{"formula": "NbRuNiAl", "sg": "I4̄m2, #119", "case": "neutral Al antisite on the Ni site (Al_{Ni}), 32-atom cell, from the pure elements", "xc": "r2SCAN meta-GGA", "formation energy E_f [eV]": 0.20}
{"formula": "MnSnSb₂O₈", "sg": "Cmmm, #65", "case": "neutral O vacancy (V_{O}) (next to 1 Mn, 1 Sb and 1 Sn), 24-atom cell, from the pure elements", "xc": "WC", "remark": "not the ground state; doubtful: it includes the strain energy of another functional's geometry", "formation energy E_f [eV]": 2.95}
{"formula": "CoPdGe4", "sg": "R-3m", "case": "neutral H interstitial, 24-atom cell, from the pure elements", "xc": "MACE-MPA-0 (machine-learned potential)", "formation energy E_f [eV]": 0.53}
{"formula": "CuInGa₄Se₈", "sg": "P4̄2m, #111", "case": "neutral interstitial H (Hᵢ), 28-atom cell, from the pure elements", "xc": "r2SCAN meta-GGA", "formation energy E_f [eV]": 1.59}
{"formula": "InGa₅N₅Sb", "sg": "P3m1, #156", "case": "neutral interstitial F (Fᵢ), 36-atom cell, from the pure elements", "xc": "r2SCAN+SOC", "remark": "doubtful: it includes the strain energy of another functional's geometry", "formation energy E_f [eV]": -3.90}
{"formula": "CaIn6Ga", "sg": "P4/mmm", "case": "neutral Ca-on-Ga antisite, 32-atom cell, from the pure elements", "xc": "PET-OMat-S (machine-learned potential)", "formation energy E_f [eV]": -1.22}
{"formula": "Mn₂SCl₂", "sg": "C2/m, #12", "case": "neutral S antisite on the Mn site (S_{Mn}), 30-atom cell, from the pure elements", "xc": "optB88-vdW", "remark": "doubtful: it includes the strain energy of another functional's geometry", "formation energy E_f [eV]": 2.33}
{"formula": "AlCl3", "sg": "R-3", "case": "neutral Cl vacancy, 32-atom cell, Al-rich", "xc": "DFT-LDA", "remark": "doubtful: it includes the strain energy of another functional's geometry", "formation energy E_f [eV]": 2.02}
{"formula": "ordered In₀.₃₇₅Ga₀.₆₂₅As", "sg": "R3m, #160", "case": "neutral As vacancy (V_{As}) (site 6 of 8), 48-atom cell, from the pure elements", "xc": "PET-OMAD-S (machine-learned potential)", "remark": "doubtful", "formation energy E_f [eV]": 2.82}
{"formula": "AgIn₄SbSe₈", "sg": "R3m, #160", "case": "neutral Se vacancy (V_{Se}) (next to 1 Ag and 3 In), 28-atom cell, from the pure elements", "xc": "r2SCAN meta-GGA", "formation energy E_f [eV]": 2.72}
{"formula": "AgC₄NH₃I", "sg": "P1̄, #2", "case": "neutral C vacancy (V_{C}) (site 4 of 4), 60-atom cell, from the pure elements", "xc": "r2SCAN+rVV10", "remark": "doubtful: it includes the strain energy of another functional's geometry", "formation energy E_f [eV]": 3.39}
{"formula": "SrLa₅In₆", "sg": "Immm, #71", "case": "neutral In self-interstitial (Inᵢ), 24-atom cell, from the pure elements", "xc": "BLYP", "remark": "doubtful: it includes the strain energy of another functional's geometry", "formation energy E_f [eV]": 2.16}
{"formula": "HfWTi₂O₈", "sg": "C2, #5", "case": "neutral Hf self-interstitial (Hfᵢ), 36-atom cell, from the pure elements", "xc": "r2SCAN meta-GGA", "formation energy E_f [eV]": -0.20}
{"formula": "Hf₃Zr₃CN₃", "sg": "P1, #1", "case": "neutral Hf vacancy (V_{Hf}) (site 3 of 3), 30-atom cell, from the pure elements", "xc": "PET-OMAD-S (machine-learned potential)", "formation energy E_f [eV]": 2.82}
{"formula": "La₂Ir₄Sn₃Sb", "sg": "P4̄m2, #115", "case": "neutral interstitial O (Oᵢ), 30-atom cell, from the pure elements", "xc": "r2SCAN meta-GGA", "formation energy E_f [eV]": -2.18}
{"formula": "CaRu₆P₄", "sg": "P6̄m2, #187", "case": "neutral Ru vacancy (V_{Ru}) (11-fold site), 33-atom cell, from the pure elements", "xc": "r2SCAN meta-GGA", "formation energy E_f [eV]": 1.68}
{"formula": "Zr5CdPb3", "sg": "P63/mcm", "case": "neutral Cd-on-Pb antisite, 36-atom cell, from the pure elements", "xc": "r2SCAN meta-GGA", "formation energy E_f [eV]": 0.98}
{"formula": "Hf₃PtSe₈", "sg": "P3̄m1, #164", "case": "neutral Hf self-interstitial (Hfᵢ), 36-atom cell, from the pure elements", "xc": "r2SCAN+D3(BJ)", "formation energy E_f [eV]": -0.57}
{"formula": "TaIr₇", "sg": "Fm3̄m, #225", "case": "neutral Ta antisite on the Ir site (Ta_{Ir}) (next to 10 Ir and 2 Ta), 32-atom cell, Ir-rich", "xc": "OFR2", "remark": "doubtful: it includes the strain energy of another functional's geometry", "formation energy E_f [eV]": 1.57}
{"formula": "Pd₂CuIn", "sg": "I4/mmm, #139", "case": "neutral Pd antisite on the Cu site (Pd_{Cu}), 32-atom cell, from the pure elements", "xc": "HSE06 hybrid DFT", "remark": "doubtful: it includes the strain energy of another functional's geometry", "formation energy E_f [eV]": -0.35}
{"formula": "PtAu₈Ag₆", "sg": "R3̄, #148", "case": "neutral Ag antisite on the Au site (Ag_{Au}) (next to 6 Ag and 7 Au), 30-atom cell, from the pure elements", "xc": "r2SCAN meta-GGA", "formation energy E_f [eV]": 0.04}
{"formula": "Ca4La", "sg": "R-3m", "case": "neutral La vacancy, 35-atom cell, Ca-rich", "xc": "r2SCAN meta-GGA", "formation energy E_f [eV]": 1.33}
{"formula": "tetragonal rubidium potassium magnesium hydride (RbKMgH4)", "sg": "I4mm, tetragonal", "case": "neutral antisite Rb on the K sublattice, 63 atoms per supercell, pure elements as reference", "xc": "vdW-DF-cx", "remark": "doubtful: it includes the strain energy of another functional's geometry", "formation energy E_f [eV]": -0.03}
{"formula": "Hf₆NiSe₂", "sg": "P31m, #157", "case": "neutral Hf vacancy (V_{Hf}) (11-fold site), 27-atom cell, from the pure elements", "xc": "r2SCAN+rVV10", "remark": "doubtful: it includes the strain energy of another functional's geometry", "formation energy E_f [eV]": 1.72}